formula & space group & system & functional & result \\
\hline
HgTiNa & P4/nmm & - & DFT-r2SCAN & density 6.30 g/cm³; energy above competing phases 295 meV/atom; cohesive energy 1.97 eV/atom; states at Fermi level 0.77 per eV per atom \\
Ti3Te7 & C2/m & - & r²SCAN+rVV10 & density 6.09 g/cm³; energy above competing phases 24 meV/atom; cohesive energy 3.95 eV/atom; states at Fermi level 0.35 per eV per atom \\
La3YO6 & P-3m1 & no spin & DFT-r2SCAN & density 6.34 g/cm³; cohesive energy 6.98 eV/atom \\
Nb2V5CrBeB4 & P4/mcc & - & DFT-r2SCAN & density 6.34 g/cm³; energy above competing phases 88 meV/atom; cohesive energy 5.81 eV/atom; states at Fermi level 0.53 per eV per atom \\
Bi3AlInCu3 & P1 & - & r²SCAN+rVV10 & density 8.28 g/cm³; energy above competing phases 39 meV/atom; cohesive energy 3.37 eV/atom; states at Fermi level 0.21 per eV per atom \\
PtY2P2S & Pm & - & r²SCAN+rVV10 & density 6.67 g/cm³; energy above competing phases 105 meV/atom; cohesive energy 5.79 eV/atom; states at Fermi level 0.18 per eV per atom \\
WRuCoTe6 & P6_3mc & - & r²SCAN+rVV10 & density 8.32 g/cm³; energy above competing phases 153 meV/atom; cohesive energy 3.99 eV/atom; states at Fermi level 0.50 per eV per atom \\
VSn3O5 & P2_1/c & - & r²SCAN+U+rVV10 & density 5.58 g/cm³; energy above competing phases 48 meV/atom \\
Mo2SnBa2N4 & P1 & - & DFT-r2SCAN & density 5.65 g/cm³; energy above competing phases 112 meV/atom; cohesive energy 4.91 eV/atom; states at Fermi level 0.37 per eV per atom \\
Tc3WO12 & Im-3m & - & DFT-r2SCAN & density 5.27 g/cm³; energy above competing phases 36 meV/atom; cohesive energy 5.42 eV/atom; states at Fermi level 0.23 per eV per atom \\
SnTi2O6 & P2/c & - & r²SCAN+rVV10 & density 5.37 g/cm³; energy above competing phases 13 meV/atom; cohesive energy 6.27 eV/atom \\
PtNi4Co3 & P4/mmm & - & DFT (LDA) & density 11.73 g/cm³; energy above competing phases 37 meV/atom; states at Fermi level 1.31 per eV per atom \\
HfCu4O4 & P-3m1 & - & DFT-r2SCAN & density 7.00 g/cm³; energy above competing phases 309 meV/atom; cohesive energy 5.00 eV/atom; states at Fermi level 0.42 per eV per atom \\
Zn2Sb2S5 & Pm & - & r²SCAN+rVV10 & density 4.26 g/cm³; energy above competing phases 33 meV/atom; cohesive energy 3.28 eV/atom \\
Ti3OsIr & P4/mmm & no spin & DFT-r2SCAN & density 11.63 g/cm³; cohesive energy 6.62 eV/atom; states at Fermi level 0.373 per eV per atom \\
AlPtIrMn2Si & P2_1/m & - & DFT-r2SCAN & density 10.39 g/cm³; energy above competing phases 65 meV/atom; cohesive energy 5.29 eV/atom; states at Fermi level 0.22 per eV per atom \\